DFT results

Crystal, Symmetry, System, Theory, Remark, Result
CaIn2F8, "C2/m, no. 12", hole self-trapping, DFT-r2SCAN, -, trapping energy 1.89 eV; height of the level above the top of the valence band 4.62 eV; lattice distortion energy 2.73 eV
magnesium boron nitride (Mg3BN3), "P4/mmm, no. 123", hole self-trapping, DFT-r2SCAN, -, trapping energy 0.22 eV; height of the level above the top of the valence band 0.72 eV; lattice distortion energy 0.50 eV
Fr2ZrW3O12, "C2, no. 5", hole self-trapping, DFT-r2SCAN, -, trapping energy 0.79 eV; height of the level above the top of the valence band 2.52 eV; lattice distortion energy 1.73 eV; hopping barrier 0.47 eV
TaVO5, P21/c, self-trapped electron, DFT-r2SCAN, -, trapping energy 0.20 eV; trap level below the conduction band edge 1.04 eV; lattice distortion energy 0.84 eV
C10H16N2O7, "P1, no. 1", hole self-trapping, r²SCAN+rVV10, -, trapping energy 0.49 eV; height of the level above the top of the valence band 1.04 eV; lattice distortion energy 0.55 eV
MgAs2, "I4122, no. 98", hole self-trapping, DFT-r2SCAN, no self-trapped carrier was found, trapping energy 0.00 eV
Al2Ge2O7, "C2/c, no. 15", small electron polaron, DFT-r2SCAN, -, trapping energy 0.06 eV; trap level below the conduction band edge 2.26 eV; lattice distortion energy 2.20 eV
PrErH2Cl4, "P-6m2, no. 187", hole self-trapping, r²SCAN+rVV10, -, trapping energy 0.57 eV; height of the level above the top of the valence band 1.73 eV; lattice distortion energy 1.16 eV; hopping barrier 0.27 eV
GeAsSe, "C2/m, no. 12", hole self-trapping, r²SCAN+rVV10, no self-trapped carrier was found, trapping energy 0.00 eV
HoMoB4, Pbam, self-trapped electron, DFT-r2SCAN, no self-trapped carrier was found, trapping energy 0.00 eV
olivine-type Mg2GeS4, -, hole self-trapping, DFT-r2SCAN, -, trapping energy 0.07 eV; height of the level above the top of the valence band 0.68 eV; lattice distortion energy 0.61 eV
ordered Hf0.5Ti0.5O2, "P2/c, no. 13", hole self-trapping, DFT-r2SCAN, -, trapping energy 0.46 eV; height of the level above the top of the valence band 1.43 eV; lattice distortion energy 0.97 eV; hopping barrier 0.13 eV